Simulation summary

Q: What does r2SCAN give for AlN [R3m]?
A: The distance to the next valence band is 0.00 eV.

Q: What does r²SCAN+rVV10 give for C₂₂H₂₈MgN₂O₁₀ [P1̄, triclinic]?
A: The electron effective mass is 9.90 electron masses.

Q: What does HSE06 give for FePt₃Zn [C2/c, monoclinic]?
A: The computed band gap is 0.00 eV.

Task: estimate the r²SCAN+rVV10 shifted to the HSE06 gap result for C₉H₂₇Ge₄ [R3̄, rhombohedral].
Answer: refractive index at long wavelengths 1.74, electronic permittivity 3.04, refractive index at 589 nm 1.78, birefringence at long wavelengths 0.016, birefringence at 589 nm 0.021 and Abbe number 27

Task: estimate the r²SCAN+rVV10 result for Rb3KLi2Bi2 [P3m1].
Answer: distance to the next valence band 0.00 eV

Q: What does r²SCAN+rVV10 give for PdAu2Bi6 [P21/c]?
A: The computed band gap is 0.00 eV.

Task: estimate the r2SCAN result for Tl3As2F9 [P-3m1].
Answer: hole mass (in the ab plane) 0.89 m_e and hole mass (along c) 3.3 m_e

Task: estimate the r2SCAN result for MgZr [P4/nmm, tetragonal].
Answer: electrons per atom (filled shells, Zr 4d) 3.2 and band centre from the Fermi level (filled shells, Zr 4d) -1.39 eV

Q: What does r²SCAN+U give for MgZnNi4O8 [C2/m]?
A: The electrons per atom (filled shells, Zn 3d) is 9.9, the band centre from the valence band top (filled shells, Zn 3d) is -4.84 eV, the electrons per atom (filled shells, Ni 3d) is 8.1, the band centre from the valence band top (filled shells, Ni 3d) is -3.58 eV, the electrons per atom (filled shells, O 2p) is 5.1 and the band centre from the valence band top (filled shells, O 2p) is -3.61 eV.

Task: estimate the r2SCAN result for Ta₂MnFe [Fm3̄m, cubic].
Answer: magnetic moment 0.00 μB per atom

Q: What does r²SCAN+U give for Fe₂GeO₅ [P1̄, triclinic]?
A: The bulk over shear modulus is 1.92, the longitudinal sound speed is 7.00 km/s, the transverse sound speed is 3.88 km/s, the mean sound speed is 4.33 km/s, the Debye temperature is 578 K and the minimum lattice thermal conductivity is 1.7 W/(m K).

Task: estimate the r²SCAN+rVV10 result for Na3Sr2EuBiP2 [Amm2].
Answer: mean Bader basin volume (Na) 9.6 Å³, mean Bader basin volume (Sr) 21.9 Å³, mean Bader basin volume (Eu) 24.4 Å³, mean Bader basin volume (Bi) 58.3 Å³ and mean Bader basin volume (P) 43.6 Å³

Q: What does r2SCAN give for Zr2Ni2Sn [P4/mbm]?
A: The electrons per atom (filled shells, Sn 5p) is 3.0 and the band centre from the Fermi level (filled shells, Sn 5p) is -3.46 eV.

Task: estimate the r2SCAN result for Ba2PtZn3Ge4 [P-4m2].
Answer: states at Fermi level with spin-orbit coupling 0.33 per eV per atom

Task: estimate the r2SCAN result for Rb₄K₂In₂O₅ [C2/m, monoclinic].
Answer: electron mass (normal to the ab plane) 0.23 m_e, electron mass (along a) 1.4 m_e and electron mass (along b) 2.5 m_e

Task: estimate the r2SCAN result for PdAgSn [P4/nmm, tetragonal].
Answer: volume 18.4 Å³ per atom